compound & symmetry & method & formation enthalpy [eV/atom] \\
\hline
CaY$_2$F$_8$ & P4/mmm & DFT (r2SCAN) & -4.34 \\
AcPt$_3$Zn$_2$ & P6/mmm & DFT (r2SCAN) & -0.94 \\
La$_5$Pd$_5$Pt$_2$ & C2/m & DFT (r2SCAN) & -0.93 \\
Mn$_5$Ga & Cmmm & DFT (r2SCAN) & -0.10 \\
Rb$_2$SrPuO$_4$ & P2/m & DFT (r2SCAN) & -2.62 \\
RaCr(PO$_4$)$_2$ & C2/m & r²SCAN+U & -2.66 \\
LiCdScF$_6$ & P-31c & DFT (r2SCAN) & -3.41 \\
Tl2Ho2USe6 & C2/m & r²SCAN+rVV10 & -1.56 \\
Y$_3$RhGe$_3$ & C2/m & DFT (r2SCAN) & -1.01 \\
Li$_2$CrPoO$_6$ & R3 & DFT (r2SCAN) & -1.65 \\
Hf$_4$WZn$_3$ & P4/mmm & DFT (r2SCAN) & -0.18 \\
KLuSiS$_4$ & P2$_1$ & DFT (r2SCAN) & -1.59 \\
Li6CuB4O10 & P1 & r²SCAN+U & -2.37 \\
NaSr3FeO6 & R-3c & r²SCAN+U & -2.42 \\
Ba$_2$MgPd$_4$Sn$_3$ & P-4m2 & DFT (r2SCAN) & -0.73 \\
Mg$_2$Pt$_6$B & Fm-3m & DFT (r2SCAN) & -0.70 \\
Na$_4$MoO$_2$N$_2$ & P-1 & DFT (r2SCAN) & -1.25 \\
Ca$_3$Ga$_2$P$_4$ & Pnnm & DFT (r2SCAN) & -1.05 \\
CoRh$_2$ & P-3m1 & DFT (r2SCAN) & 0.04 \\
K$_3$Tl$_3$CaI$_8$ & R-3m & r²SCAN+rVV10 & -1.32 \\
Rb$_2$MgBr$_4$ & P2$_1$/m & r²SCAN+rVV10 & -1.87 \\
Y$_3$Mg$_3$NiPt$_2$ & P-62m & DFT (r2SCAN) & -0.76 \\
CdV2O2F8 & P-1 & r²SCAN+rVV10 & -2.83 \\
CaLa$_2$RuC$_4$ & C2/m & DFT (r2SCAN) & -0.27 \\